Simulation summary

Within r2SCAN on r2SCAN+rVV10 geometries, a Si atom (bonded to 4 I) of intact adsorbed SiI4 on clean (110) surface of NiAl (at a coverage of 1.08/nm²) (remark: at best metastable, as a reacted form is lower; a charge-transfer final state, so the main line may lie higher) is found to have a Bader charge of Si with the core hole (hole charge included) of 0.37 e and an extra electrons in the adsorbate's Bader volumes with the core hole relative to the ground state (overestimate of charge transfer) of 1.09.
vacant O site in amorphous In–Ga–Zn oxide (In:Ga:Zn = 1:2:1) (realization no. 5 of the 171-atom cell) was studied in DD-PBE0 + transition-state theory with r2SCAN prefactors (remark: a learned potential made the glass; not checked against measurements; corrected for the glass's own relaxation), where its diffusion activation energy of the defect (charge state +2, 100–400 °C) equals 1.65 eV and its log10 of the pre-exponential factor of the diffusion coefficient in cm²/s, q = +2, from 100 to 400 °C equals -0.9.
A Cl atom (bonded to 3 Rh of the surface) of adsorbed atomic Cl on Rh(111) (clean surface) (at a coverage of 1.01/nm²) was studied in RPBE ΔSCF on r2SCAN+rVV10 geometries, where its EB(Cl 2p3/2) (EF = 0, calibrated to one experimental line) equals 198.73 eV.
Within rev-vdW-DF2, Ru(0001) with adsorbed PF3 is found to have a zero-point energy change on adsorption (ΔZPE) of 0.05 eV, a Bader charge on the adsorbate (net) of -0.08 e, an adsorbate-induced work function change, one adsorbate per 1.02 nm² of 0.17 eV and a top harmonic vibrational frequency of the adsorbed species of 802 cm⁻¹.
an isolated pair of neutral Ga and Ba atoms (lowest electronic state found, positive if the Ba end is positive) was studied in scalar-relativistic r2SCAN, where its dipole moment μ at an interatomic distance of 0.3 Å equals 1.30 D, its dipole moment μ at an interatomic distance of 0.35 Å equals 1.02 D, its dipole moment μ at an interatomic distance of 0.4 Å equals 0.78 D, its dipole moment μ at an interatomic distance of 0.45 Å equals -0.78 D, its dipole moment μ at an interatomic distance of 0.5 Å equals -1.85 D and its dipole moment μ at an interatomic distance of 0.6 Å equals 2.66 D.
WO(C2H5)Cl3(a) → WOCl3(a) + C2H5(a) on the tungsten (110) surface was studied in optB88-vdW//rev-vdW-DF2 (remark: this method puts whole depositions too far uphill), where its reaction energy with each species adsorbed separately equals -0.97 eV.
Within RPBE//rev-vdW-DF2, the reaction Mo(CH2CHCH2)Cp(CO)2* → Mo(CH2CHCH)Cp(CO)2* + H* on Mo(110) precovered with 1.7 (Cp) per nm² (1.75 nm² cell) (remark: no saddle, as the path falls straight to the products) is found to have a highest energy on the proposed pathway, relative to the vapour-phase reactant of -1.71 eV.
Within RPBE ΔSCF on r2SCAN+rVV10 geometries, an F atom (bonded to Ta, and to Ru of the surface; one of 2 alike) of intact adsorbed TaF5 on clean (110) surface of RuAl (at a coverage of 1.00/nm²) (remark: its lab check passed, but had no case like this) is found to have an EB(F 1s) (EF = 0, calibrated to one experimental line) of 684.30 eV.
antipolar orthorhombic (Pbca) ZrO2 with Al on 3.12% of the cation sites and Ta on 3.12% of the cation sites (stress-free, one quasi-random Zr30AlTaO64 cell) was studied in r2SCAN+rVV10 (remark: not checked against measurements), where its smallest pseudocubic lattice constant equals 5.018 angstrom, its bpc (apc ≤ bpc ≤ cpc) equals 5.069 angstrom and its longest cell edge in the pseudocubic setting equals 5.239 angstrom.
Within PBE0-D3(BJ)//ωB97X-D3(BJ), gaseous LiH (name: lithium hydride) (remark: not checked against measurements; more diffuse functions might bind the anion more) is found to have a vertical photodetachment energy of the anion of 0.44 eV.
a pair of neutral Cu and Ir atoms in vacuum (lowest-energy electronic state found) was studied in scalar-relativistic r2SCAN, where its E(HOMO) at a distance of 1.4 Å equals -4.53 eV, its E(HOMO) at a distance of 1.5 Å equals -4.57 eV, its E(HOMO) at a distance of 1.6 Å equals -4.44 eV, its E(HOMO) at a distance of 1.8 Å equals -4.44 eV, its E(HOMO) at a distance of 2 Å equals -4.48 eV and its E(HOMO) at a distance of 2.2 Å equals -4.51 eV.
The N vacancy in β-silicon nitride (P6_3/m) (N site at Wyckoff 2c (3-fold axis), q = +1, without phonon–carrier scattering, orientational average) was studied in PBEsol (partly with r2SCAN force constants) + T-matrix and Boltzmann transport (remark: the same calculation in r2SCAN missed its lab check on dopants that give free carriers; the defect's scattering is probably a little low; this method makes the pure crystal's conductivity far too high; a lower structure may have been missed; this charge state may not be the stable one), where its κL at 300 K with 1 × 10¹⁷ defects/cm³ equals 163 W/(m·K), its lattice thermal conductivity (LTC) with 1 × 10^18 defects/cm^3 at T = 300 K equals 160 W/(m·K), its κ_lat(300 K) at a defect concentration of 1×10¹⁹ cm⁻³ equals 143 W/(m·K), its κL at 300 K with 1 × 10²⁰ defects/cm³ equals 88.1 W/(m·K) and its phononic thermal conductivity at 300 K with 1 × 10²¹ defects per cubic centimetre equals 35.8 W/(m·K).
the gas-phase ion-pair formation e⁻ + BH(NMe2) → B(NMe2)⁺ + H⁻ + e⁻ was studied in PBE0-D3(BJ)//ωB97X-D3(BJ) (remark: not checked against measurements), where its thermodynamic threshold energy at 0 K equals 10.71 eV.
Manganese on the indium site at the (10-10) inversion domain boundary (IDB*) in indium nitride (P6_3mc) (net charge -1 e) was studied in r2SCAN (remark: the charge may not stay on the guest), where its magnetic moment of the manganese atom on the lattice site closest to the fault equals 4.16 μB and its μ(Mn) far from the fault equals 4.20 μB.
Within LDA, the antipolar Pbca phase of ZrO2 with Fe substituted on 12.5% of the cation sites and 3.12% of the O sites vacant for charge compensation (fully relaxed, single Zr28Fe4O62 SQS) (remark: not checked against measurements) is found to have a smallest pseudocubic lattice constant of 4.973 angstrom, a bpc (apc ≤ bpc ≤ cpc) of 5.018 angstrom and a longest cell edge in the pseudocubic setting of 5.172 angstrom.
Within ωB97M-V/SMD//B3LYP-D4, the first transition state for cleavage of the Si-N bond in the silicon nitride cluster model Si(NH2)(OH)2-N(SiH3)2 by aqueous HF2⁻ (3 further explicit waters, etchant at 1 mol/L, associative path; at this point: Si-F forms) is found to have a Si(central)–N(leaving) Wiberg index of 0.75, a central Si atomic charge (IAO) of 1.84 e, an IAO charge on the leaving N of -1.33 e and a WBI(Si–F, forming) of 0.16.
A F-for-O substitution (F(O)) in monoclinic hafnium oxide (charge 0, spin 1/2, on the O site with 3 Hf at a mean 2.08 Å, about C1 symmetry, nucleus: Hf with 7 O at 2.04 to 2.25 Å, 3.53 Å from the atom with the most spin) was studied in r2SCAN on HSE06 geometries, where its Voronoi spin population of the atom equals 0.013 electrons.
a near-interface Si dangling bond with three O back-bonds at SiO2/Si-strained Si0.75Ge0.25(001) (3.6 Å into the amorphous SiO2 from interface 2, total charge 0, reaction: Si-Cl + H2O → Si-OH + HCl) was studied in r2SCAN+rVV10 (remark: one path at one site in one model; not checked against measurements), where its activation energy for the reverse reaction, Ea,r equals 1.30 eV.
The initial uptake of Hf(NO3)4 with no inhibitor on bare TiN(100) vs. a-SiO2, σ(OH) = 4.1 nm⁻² (precursor gas at 10 Pa) was studied in transition-state theory on rev-vdW-DF2//r2SCAN+rVV10 (no better than guessing on published processes) (remark: this method missed its lab check on sticking probabilities; first steps on ideal surfaces, not a film's selectivity; one patch of a glass that a learned potential made; the slab has a lower form; this approach missed its lab check on selectivity; uptake on TiN(100) may be too high), where its log10 of the uptake rate ratio, TiN(100) versus SiO2, 150 °C equals 4.7, its log10 of the uptake rate ratio, TiN(100) versus SiO2, 250 °C equals 5.0 and its log10 of the uptake rate ratio, TiN(100) versus SiO2, 350 °C equals 5.2.
The band of the O-H stretch of hydrogen-bonded OH bonded to Si (the lower in wavenumber of 2 such; 7 modes per cell) on α-quartz SiO2(0001) with 9.7 geminal silanols per nm² (1.4 nm² cell) was studied in r2SCAN+rVV10, where its mean length of the bonds involved in the stretch equals 0.979 angstrom, its axial component of the bond's Cartesian interatomic force constant equals 41.3 eV/Å² and its hydrogen-bonding distance r(H···O) equals 1.80 angstrom.
HfO2 (polar orthorhombic, Pca2_1) co-doped with Y on 12.5% and Ce on 6.25% of cation sites, with charge-compensating vacancies on 3.12% of the O sublattice (fully relaxed, single Hf26Y4Ce2O62 SQS) was studied in r2SCAN+rVV10 (remark: the polar phase is strongly distorted), where its average dynamical charge of Y, Born (transverse) equals 3.94 e, its average dynamical charge of Hf, Born (transverse) equals 5.19 e, its average dynamical charge of Ce, Born (transverse) equals 5.25 e and its average dynamical charge of O, Born (transverse) equals -2.60 e.
Within harmonic transition-state theory on optB88-vdW//rev-vdW-DF2, Al(C2H5)2* → Al(C2H5)* + C2H5* on Al-terminated γ-TiAl(110) (remark: the same calculation in rev-vdW-DF2 missed its lab check on barriers; no saddle, as the path falls straight to the products; a reactant or product has no intact minimum) is found to have a log10 of the reverse rate constant in s⁻¹ at 300 °C, per site at unit coverages of 10.9.
the aqueous Si etch reaction in which water assisted by the F⁻ ion splits the Si-Si bond of the model cluster SiH2(SiH3)-SiH3 (microsolvated by 3 additional H2O, c(etchant) = 1 mol/L, direct path without an adduct) was studied in ωB97M-V/C-PCM//B3LYP-D4 (remark: this method missed its lab check), where its G_rel of the reactant complex (RC) at 25 °C, with the infinitely separated reactants set to zero equals 39.0 kJ/mol, its ΔG of the intermediate vs. separated reactants (bond broken, new group bound to the center, 25 °C) equals 92.3 kJ/mol, its Gibbs energy ΔG of transition state 2 (transfer of hydrogen) relative to the infinitely separated reactants at 25 °C equals 96.4 kJ/mol and its product-complex free energy at 25 °C, referenced to the free reactants equals -38.5 kJ/mol.
Within rev-vdW-DF2, titanium atom replacing zirconium in a free-standing 1T-ZrSe2 monolayer (remark: a lower bound, as the guest's own compounds aren't counted; not checked against measurements) is found to have a neutral defect formation energy under Zr-rich conditions, with μ_Ti referenced to hcp Ti of 0.85 eV and a neutral defect formation energy under Se-rich conditions, with μ_Ti referenced to hcp Ti of -3.05 eV.
IrF3 adsorbed on Ir(111) was studied in optB88-vdW//rev-vdW-DF2 (remark: the same calculation in rev-vdW-DF2 missed its lab check), where its Ead (negative = bound) equals -4.23 eV and its formation energy relative to Ir(s), HF(g) and H2(g) equals 1.00 eV.
Within r2SCAN-D4//ωB97X-D3(BJ), the gas-phase dissociative ionization e⁻ + ReOCl3 → ReCl3⁺ + O + 2 e⁻ (remark: not checked against measurements) is found to have a thermodynamic threshold energy at 0 K of 14.66 eV.
Within PBEsol on r2SCAN+rVV10 geometries, a free-standing (001) film of 5 cation layers cut from θ (C2/m) Al2O3 (indexed on a 11.8 × 2.9 × 5.6 Å cell, bare) (remark: not checked against measurements) is found to have a surface energy (mean of both faces) of 2.03 J m⁻², an energy relative to the bulk α (corundum, R-3c) phase of 527.5 meV per cation, an energy of the crystal that it was cut from relative to the bulk α (corundum, R-3c) phase of 94.7 meV per cation and an absolute value of the vacuum-level discontinuity across the film of 0.32 eV.
Within r2SCAN+rVV10 on rescaled rev-vdW-DF2 geometries, Pt-doped Al(111) (one substitutional Pt in the topmost layer) (remark: the same calculation in rev-vdW-DF2 missed its lab check on pure metals; reference state: run without spin, though it may be magnetic) is found to have a segregation energy ΔE_seg referenced to a like site 4.7 Å beneath the surface (negative values favour this site) of -0.03 eV.
Within PBE0-D3(BJ) on r2SCAN+rVV10 geometries, the reaction Si-O + H2O → Si-OH + H-O of one molecule with one Si-O bond in a-HfSiO4 (one reaction site chosen for a low transition state: 1.59 Å bond, attacked Si 4-fold coordinated by O, leaving O linked to 1 Si and 1 Hf at 117° from the bond) (remark: a learned potential made the glass; the attacked bond doesn't fully break) is found to have a computed transition-state band gap at Γ of 6.86 eV and a computed Eg(Γ) of the product cell of 6.78 eV.
A Fe-for-Ga substitution (Fe(Ga)) in indium gallium zinc oxide (R3m) (ordered structure, neutral defect with 5 unpaired electrons, defect concentration 1×10²⁰ cm⁻³, T = 300 K, RTA) was studied in r2SCAN + T-matrix and Boltzmann transport (remark: this method missed its lab check; leaves out scattering by the defect's spin or reorientation; the real, disordered material conducts heat much less well), where its cut-off frequency below which phonon modes account for 50% of the lattice heat conduction equals 1.8 THz and its phonon mean free path (MFP) at which cumulative κ reaches 50% of the total equals 170 nm.
SiBr4 adsorbed on Mo/Si-terminated tetragonal MoSi2(110) was studied in RPBE//rev-vdW-DF2 (remark: the same calculation in rev-vdW-DF2 missed its lab check), where its Ead (negative = bound) equals -0.96 eV and its reaction energy to form it from the gases HBr, SiH4 and H2 equals -3.59 eV.
gaseous SiF3I (10 Pa diluted in 100 Pa N2) was studied in unimolecular rate theory on ωB97M-V//PBE0-D3(BJ) (remark: this method missed its lab check on main-group rates), where its decadic logarithm of the maximum total rate coefficient for single-step unimolecular decomposition in s⁻¹ at 100 °C equals -29.5, its decadic logarithm of the maximum total rate coefficient for single-step unimolecular decomposition in s⁻¹ at 200 °C equals -20.3, its decadic logarithm of the maximum total rate coefficient for single-step unimolecular decomposition in s⁻¹ at 300 °C equals -14.4, its decadic logarithm of the maximum total rate coefficient for single-step unimolecular decomposition in s⁻¹ at 400 °C equals -10.3 and its lower-limit temperature for total one-step unimolecular decomposition at 0.01 s⁻¹ equals 800 °C.